r2SCAN predicts that GaLaMg2Sn (I4mm) has a ratio of absorption cross-section to particle volume for a small sphere suspended in water at wavelengths of 400 to 700 nm of 16 μm²/μm³ and a ratio of absorption cross-section to particle volume for a small sphere suspended in water at wavelengths of 700 to 1350 nm of 6.1 μm²/μm³. r2SCAN gives IrK3O6Zn2 (C2/m) an Ir-projected spin moment magnitude from a calculation with spin-orbit coupling of 0.74 Bohr magnetons. r2SCAN predicts that Zr2Ni5Rh (Pbam) has a 4d-projected electron count per Zr site in the occupied bands of 3.2, a centre of gravity of the occupied Zr 4d states with respect to the Fermi energy of -3.01 eV, a 3d-projected electron count per Ni site in the occupied bands of 8.8, a centre of gravity of the occupied Ni 3d states with respect to the Fermi energy of -1.81 eV, a 4d-projected electron count per Rh site in the occupied bands of 8.4 and a centre of gravity of the occupied Rh 4d states with respect to the Fermi energy of -2.84 eV. r2SCAN gives Ge2La2NNb2 (I4/mmm) a niobium electric field gradient (Vzz) of -15.1 ×10²¹ V/m², an asymmetry parameter of the electric field gradient at Nb of 0.60, an unsigned quadrupole coupling constant (QCC) of Nb of 117 MHz, a frequency of the uppermost Nb NQR line of 18.9 MHz, a nitrogen electric field gradient (Vzz) of 4.04 ×10²¹ V/m² and an asymmetry parameter of the electric field gradient at N of 0.00.